Simulation summary

- reaction Co(Me-amd)2* → Co(Me-amd)* + Me-amd* on Si-terminated CoSi2(111) precovered with 5.4 CH3 per nm², 1.49 nm² cell, Me-amd: N,N'-dimethylacetamidinate: optB88-vdW//rev-vdW-DF2 (remark: the same calculation in rev-vdW-DF2 missed its lab check on clean surfaces' barriers; the barrier may be far too high, as the path may not begin at the reactant's lowest pose; the surface itself rearranges; the barrier may be far too high, as the top wasn't joined to the reactant; no saddle, as the path falls straight to the products) E<sub>a</sub>,app along the proposed path (gas-phase reactant as reference) -2.70 eV
- a single W adatom on Ir(111) under 3% of biaxial tension: r2SCAN+rVV10 (remark: this method missed its lab check on metal adatoms; the program warned about an electronic state) E<sub>ads</sub> (vs. isolated atom, negative = bound) -7.288 eV
- hexagonal VN (P-6m2, hexagonal), silicon replacing vanadium: RPBE on r2SCAN geometries (remark: not checked against measurements) solution energy of Si relative to bulk Si and bulk V 3.67 eV
- N substituting for O near the a-Al<sub>2</sub>O<sub>3</sub>/a-InGaZnO<sub>4</sub> interface, at a depth of 1.4 Å in amorphous Al<sub>2</sub>O<sub>3</sub> from interface 2, 3-fold coordinated by Al: DFT-HSE06 (remark: one site in one model) integrated spin density in charge state +1 0.00 Bohr magnetons, N–O bond length, the shortest bond of the N atom, in charge state +1 1.611 Å, IAO charge of the N atom, charge state +1 -0.65 e
- tetragonal TiAl<sub>3</sub> (I4/mmm, tetragonal), niobium replacing aluminum, lowest-energy inequivalent site: PBEsol on r2SCAN geometries (remark: not checked against measurements) solution energy of Nb relative to bulk Nb and bulk Al 0.62 eV
- periclase (MgO), palladium replacing magnesium, charge -1, spin 1/2, about D4h symmetry, nucleus: O with 5 Mg at 1.92 to 2.08 Å and 1 Pd at 2.38 Å, 2.38 Å from the atom with the most spin, mean of 2 alike: PBEsol on HSE06 geometries isotropic hyperfine parameter a for ¹⁷O 6.47 MHz, ¹⁷O anisotropic HFCC A<sub>aniso</sub> (A∥ = A<sub>iso</sub> + 2A_aniso) -0.07 MHz, oxygen-17 quadrupole coupling constant (QCC) 0.56 MHz, net unpaired spin inside the atomic Voronoi polyhedron -0.006 electrons
- reaction Ti(N(CH3)2)3Cp(g) + SiCl4(g) → TiSi(s) + 4 C2H4(g) + 3 HCN(g) + 4 HCl(g): optB88-vdW//rev-vdW-DF2 (remark: this method missed its lab check, putting depositions too far uphill) ΔE<sub>rxn</sub> (electronic) 11.18 eV, Δ<sub>r</sub>G at 200 °C, p<sub>i</sub> = 1 bar for every gas 3.66 eV, Δ<sub>r</sub>G at 300 °C, p<sub>i</sub> = 1 bar for every gas 2.28 eV, Δ<sub>r</sub>G at 400 °C, p<sub>i</sub> = 1 bar for every gas 0.91 eV
- rutile GeO2 (P42/mnm) with Ta on 4.17% of the Ge sites (1.5×10²¹ cm⁻³), periodic array of neutral dopants, at the undoped r2SCAN lattice, no spin-orbit coupling: DFT-r2SCAN (remark: not checked against measurements; one dopant per cell can't show mixed charge states; dopant states pin the Fermi level, so the carrier count is an estimate) free electrons per dopant 0.11
- intermediate of the gas-phase ligand exchange Ti(CH3CH(CH3)O)4 + BH3 → TiH(CH3CH(CH3)O)3 + BH2OCH(CH3)2, singlet spin state, old bonds retained alongside the new: PBE0-D3(BJ)//ωB97X-D3(BJ) (remark: not checked against measurements) enthalpy change from the free reactants at 298 K -127.0 kJ/mol
- amorphous oxide with a metal composition of In:Ga:Zn = 1:4:1, O atom (neighbours Ga at 1.92 Å (which has 4 O), Zn at 1.95 Å (4 O), Ga at 2.00 Å (5 O), Ga at 2.01 Å (4 O); 2.87 Å from the defect) at an O vacancy (charge 0; the missing O was bonded to 2 Ga; nearest metals Ga at 1.7 Å, Ga at 1.7 Å, Zn at 2.7 Å, Ga at 2.9 Å and Zn at 3.1 Å), broadening width 1 eV, energies corrected to reproduce the experimental peak in ZnO: LAK with a full core hole on r2SCAN geometries (remark: such values missed their lab check; a learned potential made the glass) onset energy of the oxygen K-edge NEXAFS spectrum at the 0.25 Mb level 532.69 eV, centre of gravity of the oxygen K-edge X-ray absorption spectrum over 528–548 eV 539.06 eV, position of the 1st of 2 absorption peaks at the O K edge 534.9 eV, E<sub>peak</sub> (O K-edge XAS, 2nd of 2 peaks) 539.4 eV
- (101) surface of α-cristobalite SiO<sub>2</sub> with 4.9 Q³ silanols/nm², band of the symmetric Si-N stretch of N bonded to two C and Si (mixed with the symmetric N-C stretch of CH3 bonded to N; one mode per cell) at the reacting site after the step O-SiMe3* + SiH(NMe2)3 → O-SiH(NMe2)2* + SiMe3(NMe2) (earlier: SiMe3(NMe2) binds at O-H and loses NMe2 as HNMe2), 1.6 nm² per periodic cell: DFT-PBEsol (remark: such values missed their lab check in r2SCAN+rVV10; the product may have lower forms) harmonic vibrational frequency 597 cm^-1
- Hf<sub>0.5</sub>Zr<sub>0.5</sub>O<sub>2</sub> with the monoclinic P21/c structure, Er acceptors on 6.25% of the cation sublattice, O-site vacancies (1.56%) providing charge compensation, epitaxially strained to the (001) plane of the polar phase at 0% biaxial strain, in its own lowest-energy orientation, single Hf<sub>15</sub>Zr<sub>15</sub>Er<sub>2</sub>O<sub>63</sub> SQS: DFT-PBEsol (remark: not checked against measurements) energy relative to the polar o-phase (Pca2_1) film -38.6 meV per formula unit
- monoclinic HfO2 (P21/c), Si on Hf's site next to a vacancy of O, on the O site with 3 Hf neighbours at a mean 2.08 Å, net spin 1 μB at charge -1 and 0 μB at charge -2: DFT-r2SCAN (remark: such barriers missed their lab check, and real ones can be far lower) electron capture barrier E<sub>b</sub> (classical, CCD, initial charge state q = -1) 0.12 eV, nonradiative electron capture barrier in the Marcus approximation, charge state -1 before capture 0.12 eV
- the reactant complex of the gas-phase reaction Ru(C2H5)Cp(CO)2 + Si(CH3)(OSiH3)3 → Ru(C2H5)(CH3)(CO)2 + Si(OSiH3)3(cyclo[CHCHCHCHCH]), singlet; second reactant: a molecular model of a methyl; surface modeled: a low-k organosilicate: r2SCAN-D4//ωB97X-D3(BJ) (remark: not checked against measurements) enthalpy change from the free reactants at 298 K -23.0 kJ/mol
- Nb(110) with 0.8 F per nm² on its terrace, etch step *NbF3 + *F → NbF4(g) (the Nb is an adatom, and takes F from the terrace), 1.23 nm² cell: rev-vdW-DF2//r2SCAN+rVV10 (remark: not checked against measurements; the open-shell product is less sure) energy to desorb the gaseous product 3.43 eV
- In-Zn-O in the amorphous phase (In:Zn at. ratio 1:1), In atom (bonded to 6 O; 2.59 Å from the defect) at interstitial H (charge +1; as a hydroxyl; nearest metals In at 2.6 Å, In at 2.6 Å, In at 2.8 Å, Zn at 2.9 Å and Zn at 3.1 Å): DFT-r2SCAN (remark: such values missed their lab check, which had only other elements; a learned potential made the glass) QCC C_Q for In-115 132 MHz, electric-field-gradient (EFG) asymmetry η 0.84